DFT results

We ran phonons alone in r²SCAN, at 300 K on tetragonal Mg₆IrGe₂H₆ [I4/mmm] and found that its electron mean free path λ at 300 K (r2SCAN) is 9.7 nm.

When tetragonal Sr₂PtH₄ [I4/mmm] is calculated with phonons alone in r²SCAN, at 300 K, the electron mean free path λ at 300 K (r2SCAN) is 10.7 nm.